Simulation summary

Formula, System, Method, Remark, Result
(1̄11) face of monoclinic-phase HfO₂ hydroxylated to 2.3 terminal and 2.3 bridging OH nm⁻² with 2.3 coadsorbed H₂O nm⁻², "C atom (in C9H17N2Zr; bonded to H, 2 C and Zr; one of 5 alike) of the adsorbed product of the step O-H* + ZrCp(NMe2)3 → O-Zr(C5H5)(NMe2)2* + HNMe2, adsorption density 0.76 nm⁻²", HSE06 ΔSCF on r2SCAN+rVV10 geometries, "its lab check passed, but had no case like this; the product may have lower forms", "C 1s core ionization energy (relative to the vacuum level of the surface with no adsorbate, calibrated using one experimental peak) 289.45 eV"
bare Ta(110), "C atom (in C4H12NSi; bonded to 3 H and N; one of 2 alike) of reacted SiMe2(NMe2)2 (split into C4H12NSi (on Ta), C2H5N (on Ta) and H (on Ta)), coverage 0.81 per nm²", PBEsol ΔSCF on r2SCAN+rVV10 geometries, "its lab check passed, but had no case like this; other products may be lower", "C 1s core-level binding energy (CLBE, Fermi-level reference, aligned to one measured peak) 285.58 eV"
"OH-terminated α-Al₂O₃(11̄02) with terminal and bridging OH densities of 4.1 and 4.1 nm⁻², respectively", "C atom (bonded to H and 2 C; one of 5 alike) of intact adsorbed aniline, adsorption density 0.82 nm⁻²", PBEsol ΔSCF on r2SCAN+rVV10 geometries, -, "C 1s core ionization energy (relative to the vacuum level of the surface with no adsorbate, calibrated using one experimental peak) 289.71 eV"
"bare, unpassivated (100) TiN", "C atom (in C4H10N; bonded to 3 H and C; one of 3 alike) of the adsorbed product of the step SiH2(NHtBu)2 → SiH2(NHtBu)* + NHtBu*, adsorption density 0.86 nm⁻²", RPBE ΔSCF on r2SCAN+rVV10 geometries, "its lab check passed, but had no case like this; the program warned about the relaxation's electronic state; the product may have lower forms; the hole is probably overscreened in this small cell", "C 1s core-level binding energy (CLBE, Fermi-level reference, aligned to one measured peak) 285.85 eV"